{"formula": "adsorbate-free Al (111) facet", "case": "adsorbed product of the step NH2* → NH* + H* (earlier: NH2 is adsorbed alone), surface coverage 0.91 nm⁻²", "xc": "r²SCAN on r²SCAN+rVV10 geometries", "remark": "the product may have lower forms", "work function with the adsorbate [eV]": 4.00}
{"formula": "bare TiN(100)", "case": "adsorbed product of the step AlMe3 → AlMe2* + Me*, coverage 0.86 per nm²", "xc": "r²SCAN on r²SCAN+rVV10 geometries", "remark": "the program warned about the relaxation's electronic state; the product may have lower forms", "work function with the adsorbate [eV]": 3.35}
{"formula": "adsorbate-free W (110) facet", "case": "intact adsorbed EtI, surface coverage 0.88 nm⁻²", "xc": "r²SCAN on r²SCAN+rVV10 geometries", "remark": "at best metastable, as a reacted form is lower", "work function with the adsorbate [eV]": 3.95}
{"formula": "adsorbate-free Pd (111) facet", "case": "reacted W(CO)6 (split into C5O5W (on Pd) and CO (on Pd)), surface coverage 0.95 nm⁻²", "xc": "r²SCAN on r²SCAN+rVV10 geometries", "remark": "other products may be lower", "work function with the adsorbate [eV]": 5.71}